{"compound": "Y8CTe4Se3", "space_group": "R-3m", "system": "neutral C-on-Se antisite, 32-atom cell, from the pure elements", "method": "r²SCAN", "E_form [eV]": 2.58}
{"compound": "BeCl6SbTl", "space_group": "P3", "system": "two-dimensional structure, 2-layer", "method": "EV93", "mh* (harmonic average over directions) [m₀]": 5.329}
{"compound": "SbScTe", "space_group": "Pnma", "system": "(100) surface plane, 15.0 Å thick layer", "method": "BEEF-vdW", "work function [eV]": 4.92}
{"compound": "Al5Pd", "space_group": "I4/mcm", "system": "In atom occupying a Pd lattice site (InPd), sublattice concentration 1/8", "method": "mBEEF", "remark": "doubtful: it includes the strain energy of another functional's geometry", "substitution energy [eV]": 4.08}
{"compound": "NbRu4Ti3", "space_group": "P4/mmm", "system": "(110) surface plane, 6.5 Å thick layer", "method": "HSE06", "work function [eV]": 4.61}
{"compound": "BiCaPd", "space_group": "Pnma", "system": "(100) surface plane, 11.1 Å thick layer", "method": "r2SCAN+SOC", "remark": "doubtful: the cells may differ in a second way, such as a distortion that only some of them made, so their differences needn't come from the stated change", "work function [eV]": 3.80}
{"compound": "BiGaO3", "space_group": "Cm", "system": "neutral Bi vacancy, 30-atom cell, from the pure elements", "method": "PET-OMat-S (machine-learned potential)", "E_form [eV]": 5.85}
{"compound": "Al3Co4Ta", "space_group": "I4/mmm", "method": "PBEsol", "V/N [Å³ per atom]": 12.1}
{"compound": "Al8HfSc3", "space_group": "Cm", "system": "neutral Hf on the Sc site (HfSc) (next to 12 Al and 4 Sc), 36-atom supercell, referenced to the pure elements", "method": "HSE06", "remark": "doubtful: it includes the strain energy of another functional's geometry", "E_form [eV]": 0.12}
{"compound": "CMn4", "space_group": "Pm-3m", "method": "r²SCAN", "DOS within ~0.4 eV of EF [states/eV per atom]": 0.739, "spin polarization near the Fermi level [%]": -29.40, "largest single-site spin moment (m_max) [μB]": 4.000}
{"compound": "CrNi3Pt", "space_group": "C2/m", "system": "(010) surface plane, 3.6 Å thick layer", "method": "PBEsol", "work function [eV]": 5.11}
{"compound": "Mg3RuZn8", "space_group": "P3m1", "system": "Cu atom occupying a Mg lattice site (CuMg) (next to 1 Mg, 3 Ru and 12 Zn), sublattice concentration 1/9", "method": "SOGGA", "DOS within ~0.4 eV of EF [states/eV per atom]": 0.246}